DFT results

Calculations on a Sb-for-Ge substitution (Sb_Ge) in rutile germanium oxide in P4_2/mnm, no. 136 (+1 charge state, 1 × 10²⁰ defects per cm³, excluding phonon scattering by free carriers) with r2SCAN + T-matrix and Boltzmann transport (remark: this method missed its lab check on dopants that give free carriers) yield an average phonon-defect relaxation rate 1/τ at 1.5 THz, mass mismatch only of 0.079 ns⁻¹, an average phonon-defect relaxation rate 1/τ at 2 THz, mass mismatch only of 0.28 ns⁻¹, an average phonon-defect relaxation rate 1/τ at 3 THz, mass mismatch only of 2.2 ns⁻¹, an average phonon-defect relaxation rate 1/τ at 4 THz, mass mismatch only of 18 ns⁻¹, an average phonon-defect relaxation rate 1/τ at 6 THz, mass mismatch only of 28 ns⁻¹ and an average phonon-defect relaxation rate 1/τ at 8 THz, mass mismatch only of 17 ns⁻¹.
Calculations on the reaction Si-O + NH3 → Si-NH2 + H-O of one molecule with one Si-O bond in glassy Al2SiO5 (for one 1.61 Å Si–O bond chosen for a low-energy transition state, attacked Si bonded to 4 O, leaving O bonded to 1 Si and 1 Al with a bond angle of 122°) with rev-vdW-DF2 on r2SCAN+rVV10 geometries (remark: the same calculation in r2SCAN+rVV10 missed its lab check on reaction energies; a learned potential made the glass; other bonds change too; the search is unsure in glasses with a metal; the attacked bond doesn't fully break) yield an energy change on reaction, starting from the free gas and the gas-free glass (negative when favoured) of 0.49 eV.
With r2SCAN + T-matrix and Boltzmann transport, we obtain for a vanadium-for-Si substitution in 4H-carborundum (4H, site Si_k, q = -1, 2S = 2, n_def = 1 × 10²⁰ cm⁻³, no phonon-carrier scattering) (remark: this method missed its lab check on dopants that give free carriers; the defect's scattering is probably a little low; leaves out scattering by the defect's spin or reorientation) a κ_L (⊥ c, 300 K) of 232 W m-1 K-1 and a phonon thermal conductivity parallel to the c-axis at T = 300 K of 198 W m-1 K-1.
With DFT-r2SCAN, we obtain for a Ga atom (bonded to 5 O; to 4 O without the defect; 3.46 Å from the defect) at an O vacancy (charge +2; the missing O was bonded to 1 In and 2 Ga; nearest metals Ga at 2.2 Å, In at 2.6 Å, Ga at 3.0 Å, Zn at 3.4 Å and In at 3.5 Å) in amorphous In-Ga-Zn oxide (In:Ga:Zn = 1:3:2) (remark: not checked against measurements; a learned potential made the glass; includes a lasting rearrangement of the glass; without the cell's charged background, about 0.2 eV higher per unit of positive charge; with the core hole its sign may differ) an initial-state Ga 1s core-level binding energy shift relative to the Ga average in the defect-free film of 0.21 eV and a Ga 1s binding energy shift in the initial-state approximation, relative to the same atom without the defect of -0.10 eV.
Calculations on thermal ALD of Rh on Rh(111) using Rh(C2H4)2(acac) and H2O (doses: 10 Pa for 2 s then 100 Pa for 10 s, with 5 s purges, acac: acetylacetonate) with a mean-field microkinetic model on r2SCAN+rVV10//rev-vdW-DF2 (worse than guessing on published processes) (remark: this model missed its lab check; the model has no sink for the precursor's carbon, so any that stays limits growth; the slab's lower magnetic state isn't used; self-limited growth) yield a net number of Rh atoms deposited per unit area per cycle at 400 °C of 2.8 atoms/nm².
Calculations on an N atom (in C4H12N2Ti; bonded to 2 C and Ti) of the adsorbed product of the step O-H* + O-Ti(NMe2)3* → (O)2Ti(NMe2)2* + HNMe2 (earlier: Ti(NMe2)4 binds at O-H and loses NMe2 as HNMe2) on OH-terminated anatase TiO2(001) (4.7 terminal OH nm⁻²) (adsorption density 0.78 nm⁻²) with PBEsol ΔSCF on r2SCAN+rVV10 geometries (remark: not checked against measurements; the real surface's full reconstruction is left out; the product may have lower forms) yield a N 1s binding energy shift relative to N bonded to 2 C and Ti in gas-phase TDMAT of 0.35 eV.
Calculations on gaseous NHSiMe3⁺ (singlet, rearranged, cation of: trimethylsilylaminyl radical) with ωB97X-D3(BJ) yield a Hirshfeld charge on Si of 0.67 e.
With RPBE ΔSCF on r2SCAN+rVV10 geometries, we obtain for an N atom (in C3H3N2; bonded to 2 C, and to 2 Mo of the surface) of reacted imidazole (split into C3H3N2 (on Mo) and H (on Mo)) on Mo(110) with half a monolayer of O adsorbed at three-fold hollows in a (2×1) pattern (adsorption density 0.89 nm⁻²) (remark: its lab check passed, but had no case like this; other products may be lower) a N 1s core-level binding energy (CLBE, Fermi-level reference, aligned to one measured peak) of 399.07 eV.
Calculations on the gas-phase dissociative electron attachment e⁻ + InMe(SH) → In(SH) + CH3⁻ with r2SCAN-D4//ωB97X-D3(BJ) (remark: not checked against measurements) yield a thermochemical threshold at 0 K of 0.94 eV.
Calculations on the Σ11 (332)[1-10] symmetric tilt grain boundary in L12 Al3Sc with DFT-r2SCAN (remark: not checked against measurements; a lower structure may exist; may depend on the cell's size) yield a work of separation of 2.03 J m-2.
Calculations on dicopper antimonide in P4/nmm, no. 129 with RPBE + Boltzmann transport (remark: the same calculation in r2SCAN missed its lab check) yield an a-axis phonon-limited resistivity at 373 K of 14.8 μΩ·cm, a phonon-limited electrical resistivity along c at 373 K of 17.0 μΩ·cm and a ρ_ph,avg at 373 K (average over directions) of 15.4 μΩ·cm.
With DFT-r2SCAN, we obtain for an O atom (bonded to 4 In; 3.90 Å from the defect) at an O vacancy (charge 0; the missing O was bonded to 4 In; nearest metals In at 1.8 Å, In at 2.2 Å, In at 2.3 Å, In at 2.5 Å and In at 3.7 Å) in amorphous In-Ga-Zn oxide (In:Ga:Zn = 5:1:3) (remark: not checked against measurements; a learned potential made the glass; with the core hole its sign may differ) an initial-state O 1s core-level binding energy shift relative to the O average in the defect-free film of 0.27 eV and an O 1s binding energy shift in the initial-state approximation, relative to the same atom without the defect of 0.03 eV.
Calculations on an In atom (bonded to 6 O at 2.10 to 2.64 Å) in amorphous phase of In-Ga-Zn-O with 1:2:1 cation stoichiometry (non-defective cell, melt-quench realization 4) with HSE06 on r2SCAN geometries (remark: such values missed their lab check, which had only other elements; a learned potential made the glass; the sign means little, as η is near 1) yield a ¹¹⁵In quadrupolar coupling constant C_Q of -200 MHz.
Calculations on SiF4 adsorbed on Si-terminated CoSi2(111) with optB88-vdW//rev-vdW-DF2 (remark: the same calculation in rev-vdW-DF2 missed its lab check on binding energies) yield a ΔG_ads (harmonic approximation, 200 °C, 10 Pa) of 0.80 eV, a ΔG_ads (harmonic approximation, 300 °C, 10 Pa) of 1.00 eV and a ΔG_ads (harmonic approximation, 400 °C, 10 Pa) of 1.21 eV.
With scalar-relativistic MP2, we obtain for a neutral V atom interacting with a neutral Ge atom in vacuum (collision: head-on, energy: CM frame, electronic state: lowest found) (remark: not checked against measurements) a classical turning point at 3000 eV of 0.374 Å.
With PBE0-D3(BJ)/SMD//B3LYP-D4, we obtain for the aqueous-phase H2O2 oxidation of the Si(OH)3-SiH3 cluster model of Si at its Si-Si bond (stepwise oxidation mechanism, 6 additional explicit waters, etchant concentration 1 mol/L) (remark: this method missed its lab check) a reactant-complex free energy at 25 °C, referenced to the free reactants of 8.2 kJ mol⁻¹, a Gibbs energy of the addition intermediate at 25 °C measured from the isolated reactants of 65.6 kJ mol⁻¹, a ΔG(isolated reactants → TS2) at 25 °C (Si-O formation, Si-Si and O-O cleavage and 2 H transfers in TS2) of 80.5 kJ mol⁻¹ and a Gibbs free energy of the product complex relative to the separated reactants at 25 °C of -518.5 kJ mol⁻¹.
With harmonic transition-state theory on RPBE//rev-vdW-DF2, we obtain for the reaction RuF* + H* → Ru* + HF* on Al-terminated RuAl(100) (remark: an earlier saddle may be higher) a log10(k_f/s⁻¹) at 200 °C, per site at unit coverages of -2.4, a log10(k_f/s⁻¹) at 300 °C, per site at unit coverages of 0.3, a log10(k_f/s⁻¹) at 400 °C, per site at unit coverages of 2.1 and a log10 of the site-normalized backward rate constant in s⁻¹ at unit coverages, 300 °C of 10.0.
With PBE0-D3(BJ)//ωB97X-D3(BJ), we obtain for a ligand-exchange intermediate for MoCl5(g) + AlI3(g) → MoCl4I(g) + AlClI2(g) (doublet, with both the old and the new bonds) (remark: not checked against measurements) a ΔH(298 K) relative to separated reactants of -102.1 kJ mol⁻¹.
Calculations on an O atom (bonded to 2 In and 2 Ga at 1.86 to 2.16 Å) in melt-quenched amorphous InGaZnO4 (quench rate 3 K/ps) (non-defective cell, melt-quench realization 5) with HSE06 on r2SCAN geometries (remark: such values missed their lab check; a learned potential made the glass) yield a ¹⁷O quadrupole coupling C_Q (eQV_zz/h) of -3.12 MHz.
Calculations on the gas-phase silylation Ru(Me-amd)2(CO)2 + SiH4 → Ru(Me-amd)(SiH3)(CO)2 + HMe-amd (HMe-amd: N,N'-dimethylacetamidine, Me-amd: N,N'-dimethylacetamidinate) with ωB97X-D3(BJ) yield a distance between the Ru and N atoms of the reacting bond in the first reactant of 2.09 Å, a first-reactant Mayer bond order for the Ru–N bond that undergoes reaction of 1.02, a Ru partial charge in the first reactant (Hirshfeld scheme) of 0.42 e, an internuclear distance of the reacting H–Si bond in the second reactant of 1.48 Å and a MBO of the reacting H–Si bond in reactant 2 of 0.96.
With r2SCAN+rVV10, we obtain for monoclinic (P21/c) HfO2 with Tb on 12.5% of the cation sites and compensating vacancies on 3.12% of the O sites (stress-free, one quasi-random Hf28Tb4O62 cell) (remark: not checked against measurements) an arithmetic mean of the Voigt and Reuss bulk moduli of 191 GPa and a Hill shear modulus, G_H of 93 GPa.
With rev-vdW-DF2, we obtain for a 2-atom Co cluster on graphene (unreacted with the surface) (remark: the same calculation in r2SCAN+rVV10 missed its lab check) an energy of the heaped or upright form less the flat-lying form of -0.60 eV.
Calculations on a B-for-Si substitution (B_Si) in sinoite (disilicon dinitride oxide) (charge -1, atom: O with 1 B at 1.48 Å and 1 Si at 1.60 Å, 1.5 Å from the defect) with DFT-r2SCAN yield a ground-state q_Bader(O) of -1.62 e and a defect-induced change in the Bader charge on oxygen of 0.02 e.
With harmonic transition-state theory on r2SCAN+rVV10//rev-vdW-DF2, we obtain for the reaction IrCp(CO)* → Ir(CO)* + (Cp)* on Ir(211) (remark: the same calculation in rev-vdW-DF2 missed its lab check on barriers; no saddle, as the path falls straight to the products) a log₁₀ of the forward rate constant k_f (s⁻¹) at 200 °C of 9.3, a log₁₀ of the forward rate constant k_f (s⁻¹) at 300 °C of 10.0, a log₁₀ of the forward rate constant k_f (s⁻¹) at 400 °C of 10.4 and a log10 of the site-normalized backward rate constant in s⁻¹ at unit coverages, 300 °C of 5.8.
With PBEsol on HSE06 geometries, we obtain for the model's 2 O atoms bonded to two Si in the amorphous Al2O3 in a stack of Al2O3 on SiO2/Si(001) (remark: atoms' shifts narrowly missed their lab check; one small model of the interface; includes this model's interface dipole) an initial-state ⟨ΔBE⟩ of O 1s vs. the interior average of the amorphous SiO2 on top of the channel of 0.39 eV, a lowest oxygen 1s binding-energy shift without final-state effects, measured from the mean line position inside the amorphous SiO2 on the channel's upper surface of 0.38 eV and a max ΔBE_initial(O 1s) vs. the interior average of a-SiO2 on the upper channel surface of 0.41 eV.
With rev-vdW-DF2//r2SCAN+rVV10, we obtain for SiCl4 adsorbed on α-cristobalite SiO2(101) with a mixed termination of 2.4 trimethylsiloxy and 2.4 OH nm⁻² (adsorbed without dissociation, 0.61/nm²) (remark: not checked against measurements; distant slab atoms move, so it may depend on the cell's size; one of several forms of this termination) a ΔE_ads (negative means binding) of -0.34 eV.
With DFT-HSE06, we obtain for an H interstitial near where Al2O3 meets the (0001) face of GaN (Ga-face (0001) GaN against a-Al2O3, interface 1, 0.6 Å into the amorphous side, neighbours 1 O (charge +1) or 1 Al (charge -1)) (remark: one site in one model; one charge is only metastable; its depth differs with its charge; this method missed its lab check) a thermodynamic charge-state transition energy (+1/0) from the valence band top of GaN of 4.89 eV, a thermodynamic transition level (+1/0), energy below the conduction band edge of GaN of -1.68 eV, a thermodynamic charge-state transition energy (+1/0) measured from the valence band top of amorphous Al2O3 of 5.38 eV and a conduction band minimum of amorphous Al2O3 minus the (+1/0) charge transition level of 0.05 eV.
With LC-ωPBE-D3(BJ)/SMD//B3LYP-D4, we obtain for the aqueous cleavage of the Si-N bond of Si(OH)3-NHSiF3 (a cluster model of silicon nitride) by OH⁻ (3 further explicit waters, etchant at 1 mol/L, associative path) (remark: this method missed its lab check) a Gibbs free energy of the product complex relative to the separated reactants at 25 °C of -30.5 kJ mol⁻¹.
With RPBE, we obtain for a La vacancy (V_La) in lanthanum disilicide in I4_1/amd, no. 141 (remark: the same calculation in r2SCAN missed its lab check on diffusion in compounds; a lower path may exist) an activation energy for migration within the ab plane of 3.07 eV, an activation energy for diffusion in the basal plane (formation + migration), stoichiometric crystal at 300 °C of 3.79 eV, a c-axis migration barrier of 3.07 eV and a c-axis diffusion activation energy Q, E_f + E_m, stoichiometric composition at 300 °C of 3.79 eV.
With harmonic transition-state theory on optB88-vdW//rev-vdW-DF2, we obtain for splitting of adsorbed cyclo[CH(SiCl2)CHCHCHCH] into adsorbed Cp and adsorbed SiCl2 on the Co/Si-terminated (100) facet of CoSi (remark: the same calculation in rev-vdW-DF2 missed its lab check on barriers) a log₁₀ of the forward rate constant k_f (s⁻¹) at 200 °C of 6.8, a log₁₀ of the forward rate constant k_f (s⁻¹) at 300 °C of 8.0, a log₁₀ of the forward rate constant k_f (s⁻¹) at 400 °C of 8.8 and a log10 of the site-normalized backward rate constant in s⁻¹ at unit coverages, 300 °C of 10.4.
With r2SCAN + dilute-defect thermodynamics, we obtain for a La interstitial (La_i) in Al2La in Fd-3m, no. 227 (lowest-energy non-dumbbell interstitial found, in an open site) (remark: not checked against measurements) an Arrhenius formation energy at 300 °C at exact stoichiometry of 6.01 eV, an effective formation energy at 300 °C with 0.2 at.% excess Al of 7.16 eV and an effective formation energy at 300 °C with 0.2 at.% excess La of 4.61 eV.
Calculations on an N atom (in C6H18N3Sn; bonded to 2 C and Sn; accepting an H bond from N; one of 3 alike) of the adsorbed product of the step N-H* + Sn(NMe2)4 → N-Sn(NMe2)3* + HNMe2 on β-Si3N4 (0001) with surface densities of 6.0 nm⁻² for NH2 and 6.0 nm⁻² for NH (adsorption density 0.67 nm⁻²) with r2SCAN ΔSCF on r2SCAN+rVV10 geometries (remark: its lab check passed, but had no case like this; the product may have lower forms) yield a N 1s binding energy (referenced to the vacuum level of the adsorbate-free surface, calibrated to one measured line) of 402.40 eV, a binding energy offset of the nitrogen 1s photoemission peak from the substrate's own peak of 1.98 eV, a N 1s core-level shift excluding final-state screening, relative to the same line of the substrate of 1.69 eV and a final-state component of the N 1s CLS (referenced to the substrate line) of 0.29 eV.